Calculated properties

PBE gives the Nb₂AsP(010) surface (Imm2, no. 44) (3.4 Å film) an ionization energy of 4.84 eV. PBEsol gives Mg₈TeS₃Se₄ (R-3m, no. 166) a transverse wave speed cT in a polycrystalline solid of 3.422 km/s and a Debye temperature ΘD from the average sound velocity of 416.2 K. AM05 predicts that KTlTiF₆ (potassium thallium titanium fluoride) (P3m1, no. 156) has a formation energy per atom of -2.94 eV atom⁻¹. PBEsol gives Sb_Se in hexagonal ZnSe (under +2% of biaxial strain in the (0001) plane, 1 in 18) a computed widest DOS gap near the Fermi level EF of 0.859 eV and a computed energy separation between the highest filled and lowest empty states of 0.000 eV. Measurements on undoped ZnSe (wurtzite, P63mc) find a band gap of 2.8 eV (0 K, direct).